ZnTe (zinc telluride) (P6422, No. 181) by DFT-r2SCAN => formation energy -0.41 eV/atom [experiment: ZnTe (F-43m): formation enthalpy = -28.1 kcal/mol (298 K)]
LuO6SbTi (P312, No. 149) by DFT-r2SCAN => formation energy -2.82 eV/atom
Cu2GeSe2Te (Imm2) by DFT-HSE06 => formation energy -0.31 eV/atom
CdZn4Se3Te2 (R3m) by PET-MAD-S 1.6 (machine-learned potential) => formation energy -0.70 eV/atom
IrMoZn (P4mm, No. 99) by AM05 => formation energy -0.20 eV/atom
AsF2O6PTi (P3m1, No. 156) by r2SCAN+D3(BJ) => formation energy -2.42 eV/atom
LaPdP (P-6m2) by PET-OMAD-S (machine-learned potential) => formation energy -1.37 eV/atom
Ge3Si5 (P1, No. 1) by DFT-r2SCAN => formation energy 0.19 eV/atom
chalcopyrite magnesium silicon nitride by DFT (LDA) => formation energy -1.44 eV/atom
ZrAuAl (P63/mmc) by LAK (remark: doubtful: it includes the strain energy of another functional's geometry) => formation energy -0.58 eV/atom
MgPb2S3SeSn (Pm, No. 6) by DFT-r2SCAN => formation energy -0.80 eV/atom
AsGaInP (P-4m2, No. 115) by PET-OMat-S (machine-learned potential) => formation energy -0.28 eV/atom
Cl6IrNaRb2 (I4/m, No. 87) by PET-MAD-S 1.6 (machine-learned potential) => formation energy -1.66 eV/atom
Cl6IrLiRb2 (I4/m, No. 87) by PET-MAD-S 1.6 (machine-learned potential) (remark: doubtful) => formation energy -1.64 eV/atom
AlSScSe3Zn (P1, No. 1) by DFT-PBEsol => formation energy -1.02 eV/atom
Ba2MgS3 (Immm, No. 71) by DFT-r2SCAN => formation energy -2.01 eV/atom